Computed values

[ωB97M-V/SMD//B3LYP-D4] neutral Ge–O bond hydrolysis in Ge(OH)3–OGe(OH)3 (GeO2 cluster model) in water, associative path, 1 extra explicit water, pure water (remark: this method missed its lab check): complexation free energy at 25 °C (reactant complex minus separated reactants) = 10.6 kJ mol⁻¹, ΔG(separated reactants → intermediate adduct) at 25 °C = 29.9 kJ mol⁻¹, G_rel of the second TS (Ge–O bond rupture with 2 H transfers, 25 °C, isolated reactants = 0) = 71.4 kJ mol⁻¹, ΔGPC relative to isolated reactants (T = 25 °C) = 18.5 kJ mol⁻¹
[rev-vdW-DF2] (0001) face of bare cobalt, ordered monolayer of the thiol C12H10S (R-SH → RS* + ½ H2, R = biphenyl-4-yl), 4.76 molecules per square nanometre, with 2 in the computational cell (remark: not checked against measurements): reaction energy per molecule relative to the uncoated surface and gas-phase molecules (negative = favorable) = -2.32 eV, reaction energy per unit area relative to the uncoated surface and gas-phase molecules (negative = favorable) = -11.1 eV/nm², work function of the bare surface = 5.23 eV
[PBE0-D3(BJ)/SMD//B3LYP-D4] the aqueous cleavage of the Ge-Si bond of GeH2(SiH3)-SiH3 (a cluster model of SiGe) by water, 4 further explicit waters, in pure water, direct path with no adduct (remark: this method missed its lab check; the change with temperature is unreliable; a structure keeps a stray imaginary mode; ωB97M-V's barriers for Ge and SiGe are far above those from measured etch rates): decadic logarithm of the Eyring–Polanyi rate per bond in s⁻¹ at 80 °C in neat water = -17.6, decadic logarithm of the Eyring–Polanyi rate per bond in s⁻¹ at 160 °C in neat water = -13.3
[r2SCAN+rVV10] OH-covered monoclinic HfO2(-111) (2.3 terminal OH nm⁻², 2.3 bridging OH nm⁻²), band of the skeletal bend at CH bonded to two C and Hf (mixed with the bend of CH bonded to two C and Hf; skeletal bend at Hf bonded to 10 C, Cl and O; the higher in wavenumber of 2 such; 4 modes per cell) at the reacting site after the step O-H* + HfCp2Cl2 → O-Hf(C5H5)2Cl* + HCl, 1.3 nm² surface cell (remark: not checked against measurements; the product may have lower forms): IR intensity per cell with the field normal to the surface = 0.2 km/mol
[r2SCAN on HSE06 geometries] zinc blende SiGe (F-43m, #216), substitutional tantalum impurity at the silicon site (Ta_Si), an ordered alloy, charge -1, spin 1, about Td symmetry, nucleus: Ge with 3 Si at 2.39 Å and 1 Ta at 2.52 Å, 2.52 Å from the atom with the most spin, mean of 4 alike: net unpaired spin inside the atomic Voronoi polyhedron = 0.041 electrons
[optB88-vdW on rev-vdW-DF2 geometries] diamond(111), with one H on each top C atom, ordered monolayer of the alkene C20H40 (C-H* + R-CH=CH2 → C-CH2CH2R*, R = octadecyl), 4.56 molecules per nm², 1 per cell (remark: not checked against measurements): reaction energy per molecule relative to the uncoated surface and gas-phase molecules (negative = favorable) = -2.47 eV
[B3LYP-D4/C-PCM] the third transition state in the aqueous cleavage of the Sn-O bond of Sn(OH)3-OSn(OH)3 (a cluster model of SnO2) by H3PO4, no further explicit waters, etchant at 1 mol/L, a path on which the metal first binds the new group; at this point: Sn-O breaks: distance between the central Sn and the leaving O = 2.191 Å, magnitude of the imaginary vibrational frequency = 59 cm-1
[DFT (r2SCAN)] amorphous form of In2O3, In atom (bonded to 6 O; 2.58 Å from the defect) at interstitial H (charge -1; as a hydroxyl; nearest metals In at 2.5 Å, In at 2.6 Å, In at 2.7 Å, In at 2.8 Å and In at 2.9 Å) (remark: such values missed their lab check, which had only other elements; a learned potential made the glass; it may ionize in a larger cell; metals trap two of the electrons, and in HSE06 such forms are almost never as stable as charge +1; includes a lasting rearrangement of the glass): ¹¹⁵In quadrupole coupling C_Q (eQV_zz/h) = 286 MHz, electric-field-gradient (EFG) asymmetry η = 0.10